one Cr atom on free-standing monolayer h-BN with a 21.8° tilt boundary of pentagons and heptagons, with N-N bonds by HSE06+rVV10 on r²SCAN+rVV10 geometries (remark: the same calculation in r2SCAN+rVV10 missed its lab check) -> −ΔE_ads at the most stable site, relative to the free atom 1.32 eV, transition-state energy for penetration relative to the free atom 1.24 eV, energy at the most stable site relative to an adatom on the pristine sheet -1.13 eV, transition-state energy for passing through the sheet, relative to an adatom on the pristine sheet 1.43 eV
cubic Rh (Fm-3m), O_i–O_i defect pair, 108-site supercell, O–O distance 3.21 Å, no shared host neighbors, each O coordinated by 4 Rh by RPBE on rescaled r²SCAN geometries (remark: not checked against measurements; the interaction reaches far, so further shells and periodic images may matter) -> binding energy of the complex (positive if association is favoured) 0.298 eV
cubic Ag (Fm-3m), Ga-In complex formed by replacing two Ag atoms with one Ga and one In, supercell of 108 sites, pair distance 5.04 Å, ideal sites 5.03 Å apart, 2 shared host neighbours by DFT-r2SCAN (remark: this method missed its lab check on indium's pairs in Cu and Ag) -> binding energy of the complex (positive if association is favoured) 0.006 eV
one Al atom on a substrate-free 1H-MoTe2 single layer with an isolated Te vacancy in the upper atomic plane of Te by r²SCAN+rVV10 (remark: this method missed its lab check) -> −ΔE_ads at the most stable site, relative to the free atom 4.03 eV, transition-state energy for penetration relative to the free atom -0.81 eV, energy at the most stable site relative to bulk Al -0.30 eV, saddle-point energy for Al permeation through the sheet, relative to bulk Al 2.92 eV, energy at the most stable site relative to an adatom on the pristine sheet -2.57 eV, transition-state energy for passing through the sheet, relative to an adatom on the pristine sheet 0.65 eV
one calcium atom on free-standing monolayer 1H-TaS2 with one tantalum vacancy by rev-vdW-DF2 (remark: the same calculation in r2SCAN+rVV10 missed its lab check) -> −ΔE_ads at the most stable site, relative to the free atom 5.88 eV, transition-state energy for penetration relative to the free atom -4.81 eV, energy at the most stable site relative to bulk Ca -4.01 eV, saddle-point energy for Ca permeation through the sheet, relative to bulk Ca -2.94 eV, energy at the most stable site relative to an adatom on the pristine sheet -1.07 eV, transition-state energy for passing through the sheet, relative to an adatom on the pristine sheet -0.01 eV
single Pd atom on freestanding 1T-TiS2 monolayer with one S vacancy in the top S layer by r²SCAN+rVV10 (remark: this method missed its lab check) -> −ΔE_ads at the most stable site, relative to the free atom 3.54 eV, transition-state energy for penetration relative to the free atom -2.43 eV, energy at the most stable site relative to bulk Pd 0.90 eV, saddle-point energy for Pd permeation through the sheet, relative to bulk Pd 2.01 eV, energy at the most stable site relative to an adatom on the pristine sheet 0.15 eV, transition-state energy for passing through the sheet, relative to an adatom on the pristine sheet 1.26 eV
one Fe atom on free-standing 1L 1H-MoS2 with a 21.8°-misoriented 5-7 tilt boundary with Mo-Mo bonds by r²SCAN+rVV10 (remark: this method missed its lab check) -> −ΔE_ads at the most stable site, relative to the free atom 4.51 eV, transition-state energy for penetration relative to the free atom -3.66 eV, energy at the most stable site relative to bulk Fe 0.38 eV, saddle-point energy for Fe permeation through the sheet, relative to bulk Fe 1.22 eV, energy at the most stable site relative to an adatom on the pristine sheet -2.43 eV, transition-state energy for passing through the sheet, relative to an adatom on the pristine sheet -1.59 eV
single Ga atom on freestanding 1H-MoSe2 monolayer with an Se divacancy formed by removing the top and bottom Se atoms of one column by rev-vdW-DF2 on r²SCAN+rVV10 geometries (remark: the same calculation in r2SCAN+rVV10 missed its lab check) -> −ΔE_ads at the most stable site, relative to the free atom 2.29 eV, transition-state energy for penetration relative to the free atom 0.11 eV, energy at the most stable site relative to an adatom on the pristine sheet -1.17 eV, transition-state energy for passing through the sheet, relative to an adatom on the pristine sheet 1.23 eV
one Ir atom on free-standing 1L 1H-MoS2 with a 21.8°-misoriented 5-7 tilt boundary with S-S bonds by rev-vdW-DF2 on r²SCAN+rVV10 geometries (remark: the same calculation in r2SCAN+rVV10 missed its lab check) -> −ΔE_ads at the most stable site, relative to the free atom 7.92 eV, energy at the most stable site relative to an adatom on the pristine sheet -4.47 eV
one Hf atom on free-standing 1L 1H-MoS2 with a 21.8°-misoriented 5-7 tilt boundary with S-S bonds by RPBE on r²SCAN+rVV10 geometries (remark: the same calculation in r2SCAN+rVV10 missed its lab check) -> −ΔE_ads at the most stable site, relative to the free atom 7.09 eV, energy at the most stable site relative to an adatom on the pristine sheet -5.16 eV
single Li atom on suspended single-layer InSe with one V_Se in the top face by RPBE on r²SCAN+rVV10 geometries (remark: the same calculation in r2SCAN+rVV10 missed its lab check) -> −ΔE_ads at the most stable site, relative to the free atom 2.08 eV, transition-state energy for penetration relative to the free atom -0.87 eV, energy at the most stable site relative to an adatom on the pristine sheet -0.64 eV, transition-state energy for passing through the sheet, relative to an adatom on the pristine sheet 0.56 eV
isolated Cr atom on a suspended pristine 1T-SnS2 monolayer by r²SCAN+rVV10 (remark: this method missed its lab check) -> −ΔE_ads at the most stable site, relative to the free atom 3.20 eV, transition-state energy for penetration relative to the free atom -0.43 eV, energy at the most stable site relative to bulk Cr 0.55 eV, saddle-point energy for Cr permeation through the sheet, relative to bulk Cr 3.32 eV
single Mo atom on unsupported graphene with a six-carbon hole (one ring) functionalized with H, one per rim atom on all 6 rim atoms by rev-vdW-DF2 on r²SCAN+rVV10 geometries (remark: the same calculation in r2SCAN+rVV10 missed its lab check; a lower state that displaces an atom of the sheet isn't counted) -> −ΔE_ads at the most stable site, relative to the free atom 0.92 eV, energy at the most stable site relative to an adatom on the pristine sheet -0.56 eV
single Li adatom on freestanding graphene with a six-atom vacancy where one complete ring is removed by rev-vdW-DF2 on r²SCAN+rVV10 geometries (remark: the same calculation in r2SCAN+rVV10 missed its lab check) -> −ΔE_ads at the most stable site, relative to the free atom 3.92 eV, energy at the most stable site relative to an adatom on the pristine sheet -2.61 eV
single Fe atom on freestanding 1H-WS2 monolayer with an S divacancy formed by removing the top and bottom S atoms of one column by RPBE on r²SCAN+rVV10 geometries (remark: the same calculation in r2SCAN+rVV10 missed its lab check) -> −ΔE_ads at the most stable site, relative to the free atom 2.79 eV, transition-state energy for penetration relative to the free atom 0.45 eV, energy at the most stable site relative to an adatom on the pristine sheet -1.58 eV, transition-state energy for passing through the sheet, relative to an adatom on the pristine sheet 1.66 eV
Ga single atom on suspended monolayer h-BN with a single V_B defect by rev-vdW-DF2 on r²SCAN+rVV10 geometries (remark: the same calculation in r2SCAN+rVV10 missed its lab check) -> −ΔE_ads at the most stable site, relative to the free atom 8.38 eV, transition-state energy for penetration relative to the free atom -7.81 eV, energy at the most stable site relative to an adatom on the pristine sheet -8.07 eV, transition-state energy for passing through the sheet, relative to an adatom on the pristine sheet -7.50 eV
cubic Al (Fm-3m), Cu-S complex (substitutional Cu and off-center substitutional S on two Al sites), separated by 5.08 Å, their lattice sites by 4.88 Å, no host atom adjacent to both, 3 Al around S, 108-site supercell by PBEsol on rescaled r²SCAN geometries (remark: the same calculation in r2SCAN missed its lab check on indium's pairs in Cu and Ag; takes r2SCAN's k-mesh correction, which is too large for this functional; may include binding to the vacancy beside S; may not be converged with the k-mesh) -> binding energy of the complex (positive if association is favoured) 0.055 eV
one Cd atom on free-standing pristine monolayer 1T-PtSe2 by RPBE on r²SCAN+rVV10 geometries (remark: the same calculation in r2SCAN+rVV10 missed its lab check; may not be converged) -> −ΔE_ads at the most stable site, relative to the free atom -0.40 eV, transition-state energy for penetration relative to the free atom 2.31 eV
single Y atom on free-standing graphene with a six-atom vacancy (one ring removed) whose 6 edge atoms are substituted by O by RPBE on r²SCAN+rVV10 geometries (remark: the same calculation in r2SCAN+rVV10 missed its lab check) -> −ΔE_ads at the most stable site, relative to the free atom 1.61 eV, energy at the most stable site relative to an adatom on the pristine sheet -0.66 eV
cubic NiAl (Pm-3m), pair of substitutional titanium atoms on the Al sublattice, CsCl-type structure, 108-site supercell, pair separation 2.95 Å, lattice-site separation 2.86 Å, 4 shared host neighbors by DFT-r2SCAN (remark: not checked against measurements) -> binding energy of the complex (positive if association is favoured) -0.201 eV
cubic Cu (Fm-3m), Ta_Cu-H_i pair, 108-atom host supercell by RPBE on rescaled r²SCAN geometries (remark: not checked against measurements) -> maximum binding energy among the configurations examined (attraction positive) 0.099 eV
single Cr atom on unsupported graphene with a six-carbon hole (one ring) functionalized with H, one per rim atom on all 6 rim atoms by rev-vdW-DF2 on r²SCAN+rVV10 geometries (remark: the same calculation in r2SCAN+rVV10 missed its lab check) -> −ΔE_ads at the most stable site, relative to the free atom 0.62 eV, transition-state energy for penetration relative to the free atom 0.59 eV, energy at the most stable site relative to an adatom on the pristine sheet -0.21 eV, transition-state energy for passing through the sheet, relative to an adatom on the pristine sheet 1.00 eV
single K atom on freestanding 1T-ZrS2 monolayer with one S vacancy in the top S layer by r²SCAN+rVV10 (remark: this method missed its lab check) -> −ΔE_ads at the most stable site, relative to the free atom 2.86 eV, transition-state energy for penetration relative to the free atom 1.33 eV, energy at the most stable site relative to bulk K -1.94 eV, saddle-point energy for K permeation through the sheet, relative to bulk K 2.25 eV, energy at the most stable site relative to an adatom on the pristine sheet 0.15 eV, transition-state energy for passing through the sheet, relative to an adatom on the pristine sheet 4.34 eV
one Mn atom on free-standing monolayer h-BN with a 21.8° tilt boundary of pentagons and heptagons, with N-N bonds by RPBE on r²SCAN+rVV10 geometries (remark: the same calculation in r2SCAN+rVV10 missed its lab check) -> −ΔE_ads at the most stable site, relative to the free atom 0.97 eV, transition-state energy for penetration relative to the free atom 1.19 eV, energy at the most stable site relative to an adatom on the pristine sheet -1.04 eV, transition-state energy for passing through the sheet, relative to an adatom on the pristine sheet 1.12 eV